Calculated properties

We ran PBEsol (partly with r²SCAN force constants) + T-matrix and Boltzmann transport on As on Ga's site in ZnInGaO4 in R3m (ordered model, neutral, 1e20 defects/cm³, averaged over directions) (remark: the same calculation in r2SCAN missed its lab check; the real, disordered material conducts heat much less well) and found that its lattice thermal conductivity at 300 K with defect scattering from the mass difference only is 23.2 W/m-K and its κL (300 K, defect IFC perturbation only) is 17.3 W/m-K. We ran rev-vdW-DF2 on Cu substituting for one Ir atom 0.7 Å beneath the stepped Ir(211) surface and found that its z(Cu) − z(top atoms of clean surface) is -0.60 Å, its off-center displacement of Cu is 0.16 Å, its Cu–Ir nearest-neighbour distance is 2.64 Å, its Bader charge on Cu is 0.30 e and its Δr_max (host atoms) is 0.08 Å. We ran r²SCAN (VASP) on interstitial Li at the intrinsic stacking fault on (111) in GaAs in F-43m (charge +1) (remark: a relaxation didn't converge) and found that its QTAIM charge of Li at the energetically most favorable site in the fault is 0.9 e, its distance from Li to its nearest As neighbour at the most energetically favourable site in the fault is 2.660 Å, its Bader charge on Li in the bulk-like region far from the fault is 0.9 e and its shortest nearest-neighbour distance d(Li–As) at a site remote from the fault is 2.501 Å. We ran optB88-vdW//rev-vdW-DF2 on the reaction Mo(CH2CHCH2)Cp(CO)2* → Mo(CH2CHCH2)(CO)2* + (Cp)* on Mo(110) precovered with 4.6 NH per nm² (1.75 nm² cell) (remark: the same calculation in rev-vdW-DF2 missed its lab check on clean surfaces' barriers; a lower path may have been missed; only an estimate, as no saddle converged; DFT didn't follow the whole path) and found that its intrinsic activation energy of the surface step, from the adsorbed reactant is 2.14 eV and its apparent activation energy relative to the gas-phase reactant is -2.33 eV. When Ca2HfO4 (Ruddlesden-Popper) ((001) film under +2% biaxial strain, Pbca, axes of the ideal Ruddlesden-Popper cell with a ≤ b) is calculated with LDA (remark: the same calculation in r2SCAN+rVV10 missed its lab check; r2SCAN+rVV10 missed a lab check of how strain shifts anatase's soft mode), the soft TO mode frequency for E ∥ a is 223 cm⁻¹, the soft-mode frequency (E ∥ b) is 223 cm⁻¹, the soft-mode wavenumber along c is 179 cm⁻¹, the soft-mode fraction of the ionic dielectric constant along a is 0.15, the fractional soft-mode contribution to ε_ion along b is 0.15 and the Δε_soft/ε_ion along c is 0.20. When the reaction AlH(Me-amd)* → Al(Me-amd)* + H* on Rh(111) (Me-amd: N,N'-dimethylacetamidinate) is calculated with optB88-vdW//rev-vdW-DF2 (remark: this method puts whole depositions too far uphill), the surface reaction energy ΔE, each adsorbate in its own cell is 0.02 eV. We ran binary-encounter-Bethe (BEB) theory on Hartree-Fock orbitals with an ωB97M-V threshold on gaseous Nb(OEt)3 (name: triethoxoniobium) (remark: not checked against measurements; Hartree-Fock's electronic state may differ from DFT's) and found that its peak electron-impact total ionization cross section (TICS) is 25.8 Å² and its incident electron energy at maximum ionization cross section is 78 eV. We ran LC-ωPBE-D3(BJ)/SMD//B3LYP-D4 with no outer waters on the binding of C2H7NO to [Ru(C2H7NO)(H2O)4]³⁺ in water to give [Ru(C2H7NO)2(H2O)2]³⁺ and 2 H2O (ligand, in any protonation state: ethanolamine) (remark: the same calculation in ωB97M-V/SMD missed its lab check; the method's mean absolute error on like measurements is 8.8 log units) and found that its log10 of the complex formation constant at 25 °C is 15.4. When bis(ethylcyclopentadienyl)ruthenium adsorbed on a full inhibitor layer of 3-hexyne (bound by hexyne + H* → C6H11*; 2.7 per nm²), less one molecule per cell, on OH-terminated amorphous TiO2 (4.1 OH nm⁻²) (1.46 nm² supercell) is calculated with transition-state theory on optB88-vdW//r²SCAN+rVV10 (remark: not checked against measurements; one patch of a glass that a learned potential made; with estimated vibrations), the activation energy of non-dissociative desorption at 250 °C (Arrhenius) is 1.27 eV, the lg(k_des/s⁻¹), molecular desorption, T = 150 °C is 3.1, the lg(k_des/s⁻¹), molecular desorption, T = 250 °C is 6.0 and the lg(k_des/s⁻¹), molecular desorption, T = 350 °C is 8.0. When one Cr atom on free-standing graphene with a single C vacancy whose 3 rim atoms are replaced by N is calculated with r²SCAN+rVV10 (remark: this method missed its lab check; the saddle is unconfirmed), the energy at the top of the pass-through barrier, relative to the atom far from the sheet is -1.91 eV, the saddle-point energy for Cr permeation through the sheet, relative to bulk Cr is 1.84 eV and the energy relative to an adatom on the pristine sheet at the transition state for passing through is -1.49 eV. When the electron-induced dipolar dissociation of gaseous ReOCl3 into O⁻ and ReCl3⁺ is calculated with PBE0-D3(BJ)//ωB97X-D3(BJ) (remark: not checked against measurements), the thermodynamic threshold (T = 0 K) is 13.00 eV. When gaseous SnHBr2 (name: dibromohydridotin) is calculated with ωB97X-D3(BJ), the ZPE is 0.214 eV. We ran scalar-relativistic Hartree-Fock on an isolated neutral O–F atom pair (lowest electronic state found, relative to the separated-atom limit) (remark: not checked against measurements; the basis may hold a barely bound electron too tightly) and found that its pair potential V(r) at r = 0.7 Å is 49.90 eV. When isopropoxodimethylaluminium adsorbed on a full inhibitor layer of (dimethylamino)trimethylsilane (bound by SiMe3(NMe2) → SiC5H14N* + ½ H2; 1.9 per nm²), less one molecule per cell, on clean ruthenium (0001) surface (1.57 nm² supercell) is calculated with r²SCAN+rVV10, the shortest distance from the molecule's C to the surface's Ru is 2.24 Å, the shortest distance from the molecule's Al to the surface's Ru is 2.57 Å, the z-position of the precursor Al relative to the top heavy atom of the undisturbed layer is -2.5 Å and the Bader charge of the adsorbate is 0.21 e. When perovskite SrTiO3 with 1 In for Ti and 1 F for O in 8 formula units (lowest arrangement found, stress-free, space group P1) is calculated with DD-PBE0 on r²SCAN+rVV10 geometries (remark: not checked against measurements), the computed electronic band gap is 3.73 eV. When the gas-phase dissociative ionization e⁻ + InEt(hmds) → In(hmds)⁺ + C2H5 + 2 e⁻ (hmds: bis(trimethylsilyl)amido) is calculated with B2GP-PLYP-D3(BJ)//ωB97X-D3(BJ) (remark: not checked against measurements), the thermodynamic threshold (T = 0 K) is 8.07 eV. We ran DD-PBE0 on HSE06 geometries on a substitutional C impurity paired with a C interstitial in diamond cubic Si in #227 (charge -1, spin 1/2, about C2v symmetry, nucleus: Si with 4 Si at 2.34 to 2.36 Å, 5.49 Å from the atom with the most spin, mean of 4 alike) (remark: the isotropic part lacks core polarization) and found that its ²⁹Si isotropic hf coupling (Axx + Ayy + Azz)/3 is -10.7 MHz and its ²⁹Si anisotropic hyperfine parameter b (with A∥ = a + 2b) is -0.92 MHz. When gaseous Fe(dmbd)(CO)2 (name: dicarbonyl(2,3-dimethylbutadiene)iron) is calculated with r²SCAN-D4//ωB97X-D3(BJ) (remark: not checked against measurements), the vertical photodetachment energy of the anion is 2.10 eV. We ran ωB97M-V//ωB97X-D3(BJ) on the gas-phase dissociative ionization e⁻ + SbHMe → SbMe + H⁺ + 2 e⁻ (remark: not checked against measurements) and found that its thermodynamic threshold (T = 0 K) is 16.08 eV. We ran HSE06 on r²SCAN geometries on a Zn atom (neighbours O at 1.89, 1.90 and 1.94 Å; nearest metal Zn at 2.94 Å; 1.88 Å from the defect) at an O vacancy (charge +1; the missing O was bonded to 1 In, 1 Ga and 2 Zn; nearest metals Ga at 1.6 Å, Zn at 1.9 Å, Zn at 2.3 Å, In at 2.7 Å and Ga at 3.5 Å) in a-In–Ga–Zn–O with cation ratio In:Ga:Zn = 1:3:2 (remark: not checked against measurements; a learned potential made the glass; the isotropic part lacks core polarization; this form is never the stable one in HSE06) and found that its ⁶⁷Zn Fermi contact coupling constant is 25.3 MHz, its principal ⁶⁷Zn hyperfine coupling constant of smallest magnitude is 17.9 MHz, its intermediate-magnitude principal component of the zinc-67 hyperfine interaction is 21.4 MHz and its ⁶⁷Zn hyperfine tensor eigenvalue of greatest magnitude is 36.5 MHz. When a free-standing (010) slab of polar orthorhombic (Pca21) Hf0.5Zr0.5O2 with 6 cation layers (polar axis c, Hf and Zr in alternate planes, in-plane lattice relaxed, with areas as cut, bare) is calculated with LDA on r²SCAN+rVV10 geometries (remark: not checked against measurements), the E_surf (mean of both faces) is 2.02 J m⁻², the energy with respect to the bulk monoclinic (P21/c) phase is 601.3 meV per cation, the E_rel of the parent crystal (reference: bulk monoclinic P21/c) is 43.3 meV per cation and the magnitude of the vacuum potential step across the slab is 0.00 eV. When the gas-phase ion-pair formation e⁻ + SnCl2(NMe2) → SnCl2⁻ + NMe2⁺ + e⁻ is calculated with r²SCAN-D4//ωB97X-D3(BJ) (remark: not checked against measurements; a ground state's spin is unsure; the ion is taken intact, though it has a lower isomer), the thermodynamic threshold (T = 0 K) is 8.05 eV. We ran rev-vdW-DF2 on the band of the N-H stretch of weakly hydrogen-bonded NH2 bonded to Si (one mode per cell) at the reacting site after the step N-HfCl3* + NH3 → N-HfCl2(NH2)* + HCl (earlier: HfCl4 binds at N-H and loses Cl as HCl) on β-Si3N4(0001) with 6.0 NH2 and 6.0 NH per nm² (1.5 nm² cell) (remark: such values missed their lab check in r2SCAN+rVV10; the product may have lower forms) and found that its harmonic vibrational wavenumber ν̃ is 3244 cm⁻¹. We ran rev-vdW-DF2//r²SCAN+rVV10 on the reaction Mo(MeCp)(CO)2(NO) → Mo(MeCp)(CO)2* + NO* (Mo(MeCp)(CO)2(NO) = dicarbonyl(methylcyclopentadienyl)(nitrosyl)molybdenum) on clean platinum (111) surface (1.07 nm² supercell) (remark: not checked against measurements; its electronic state is in doubt) and found that its energy of the adsorbed products relative to the separated reactants is -3.09 eV. When the gas-phase reaction SiH3(NiPr2) + NH3 → SiH3(NH2) + HNiPr2 is calculated with ωB97M(2)//PBE0-D3(BJ) (remark: not checked against measurements; the barrier from the reactants' complex may be much higher), the ΔH‡ (298 K), one step, relative to separated reactants is 120.0 kJ mol⁻¹. We ran LAK on r²SCAN geometries on a Ga atom (neighbours O at 1.86, 1.88 and 1.90 Å; nearest metal Ga at 3.11 Å; 1.95 Å from the defect) with the most spin in its sphere at an O vacancy (charge +1; the missing O was bonded to 3 Ga; nearest metals Ga at 1.8 Å, Ga at 2.0 Å, Ga at 2.5 Å, In at 3.4 Å and Ga at 3.9 Å) in amorphous oxide of In and Ga in the atomic ratio 1:1 (remark: not checked against measurements; a learned potential made the glass; it may ionize in a larger cell; the isotropic part lacks core polarization; this form is never the stable one in HSE06) and found that its ⁶⁹Ga Fermi-contact hyperfine constant is 3179 MHz, its gallium-69 principal hyperfine value of least magnitude is 3108 MHz, its intermediate-magnitude principal value of the ⁶⁹Ga hyperfine tensor is 3109 MHz and its principal ⁶⁹Ga hyperfine coupling constant of largest magnitude is 3319 MHz. When AsCl2⁺ formation from gas-phase AsFCl2 (e⁻ + AsFCl2 → AsCl2⁺ + F + 2e⁻) is calculated with PBE0-D3(BJ)//ωB97X-D3(BJ) (remark: not checked against measurements), the thermodynamic threshold (T = 0 K) is 13.05 eV. When an H atom (neighbours In at 1.78 Å (which has 4 O), In at 2.28 Å (5 O); nearest O at 2.47 and 2.51 Å) at interstitial H (charge -1; as H on metal; nearest metals In at 1.8 Å, In at 2.3 Å, Zn at 2.4 Å, Zn at 3.0 Å and Zn at 3.1 Å) in amorphous In-Ga-Zn oxide (In:Ga:Zn = 2:1:1) is calculated with LAK on r²SCAN geometries (remark: such values missed their lab check, which had only other elements; a learned potential made the glass; usually not the lowest form at this charge), the ²H quadrupole coupling C_Q (eQV_zz/h) is 0.067 MHz and the electric field gradient asymmetry parameter is 0.06. When a 4-atom Ir cluster on the bare m-HfO2(-111) surface (putative global minimum, unreacted with the surface) is calculated with HSE06+D3(BJ)//r²SCAN+rVV10 (remark: the same calculation in r2SCAN+rVV10 missed its lab check), the E_bind per atom, free-atom reference (positive = stable) is 4.54 eV. When the ionizing electron–CoF(OH) collision in the gas phase that yields the CoF cation, a neutral OH fragment and 2 free electrons is calculated with B2GP-PLYP-D3(BJ)//ωB97X-D3(BJ) (remark: not checked against measurements; an electronic state is unsure), the thermodynamic threshold (T = 0 K) is 12.88 eV. When the gas-phase reaction SeH(iPr) → Se + C3H8 is calculated with PBE0-D3(BJ) (remark: not checked against measurements), the ΔH_rxn at 298 K is 166.4 kJ mol⁻¹ and the reaction entropy at 298 K and 1 bar is 113 J/(mol K). We ran binary-encounter-Bethe (BEB) theory on Hartree-Fock orbitals with an ωB97M-V threshold on gaseous PtBr(CO)2 (name: bromodicarbonylplatinum) (remark: not checked against measurements; Hartree-Fock's electronic state may differ from DFT's) and found that its Maxwellian electron-impact ionization rate coefficient at Te = 2 eV is 4.3e-16 m³/s, its Maxwellian electron-impact ionization rate coefficient at Te = 3 eV is 3.2e-15 m³/s, its Maxwellian electron-impact ionization rate coefficient at Te = 5 eV is 1.9e-14 m³/s and its Maxwellian electron-impact ionization rate coefficient at Te = 10 eV is 9.7e-14 m³/s.